CsAgF2 (cesium silver fluoride) (#123); DFT (PBE); shear modulus (Hill average) 10.62 GPa; Young's modulus (Hill average) 28.53 GPa; elastic constant C11 42.39 GPa; elastic constant C12 28.17 GPa; elastic constant C13 18.15 GPa
GaAlBN3 (#156); MACE-MPA-0 (machine-learned potential); shear modulus (Hill average) 90.65 GPa; Young's modulus (Hill average) 238.4 GPa; elastic constant C11 325.4 GPa; elastic constant C12 199.9 GPa; elastic constant C13 101.3 GPa; elastic constant C33 483.5 GPa
CuPt-ordered GaAlAs2; DFT (PBEsol); shear modulus (Hill average) 41.17 GPa; Young's modulus (Hill average) 103.4 GPa
CrHfCN (#123); MACE-MPA-0 (machine-learned potential); shear modulus (Hill average) 157.8 GPa; Young's modulus (Hill average) 389.1 GPa; elastic constant C11 490.0 GPa; elastic constant C12 186.0 GPa; elastic constant C13 72.09 GPa; elastic constant C33 544.0 GPa